DFT results

Formula & Symmetry & Functional & Static index of refraction (electronic only) & Optical dielectric constant & Refractive index at 589 nm & Long-wavelength birefringence & Birefringence at 589 nm & Photon energy at which the direct absorption coefficient reaches 1 μm⁻¹ [eV] \\
\hline
Ag6CuF8 & #12 & r²SCAN shifted to the HSE06 gap & 1.83 & 3.34 & 1.89 & 0.043 & 0.040 & 2.91 \\